crystal, system, functional, remark, result
"Al2O3(0001) (α phase, bare surface)", "reaction AlCl3* + TMEDA(g) → AlCl3(TMEDA)* (TMEDA = tetramethylethylenediamine) at a top Al atom (originally bonded to 3 O), 1.37 nm² cell", ωB97M-V//r²SCAN+rVV10, not checked against measurements; a state may be metastable, ligand-uptake reaction energy 0.08 eV
gas-phase insertion pathway from RhH(CO)4 + SiF2 to Rh(SiHF2)(CO)4, -, ωB97M-V//ωB97X-D3(BJ), this method missed its lab check on activation energies, enthalpic barrier at 298 K from infinitely separated reactants along the singlet reaction path 101.8 kJ mol⁻¹
gaseous BMe2(acac), name: (acetylacetonato)dimethylborane, binary-encounter-Bethe (BEB) theory on Hartree-Fock orbitals with an ωB97M-V threshold, not checked against measurements, electron-impact TICS at 70 eV 20.9 Å²; electron-impact TICS at 100 eV 20.7 Å²; electron-impact TICS at 200 eV 16.8 Å²; electron-impact TICS at 500 eV 10.0 Å²; electron-impact TICS at 1000 eV 6.12 Å²
amorphous oxide of In and Zn in the atomic ratio 2:1, "O atom (bonded to 3 In; 3.37 Å from the defect) at an O vacancy (charge 0; the missing O was bonded to 3 In; nearest metals In at 1.7 Å, In at 2.3 Å, In at 2.5 Å, In at 3.0 Å and In at 3.2 Å)", LAK on r²SCAN geometries, such values missed their lab check; a learned potential made the glass; the structure isn't a minimum in HSE06, ¹⁷O C_Q 5.16 MHz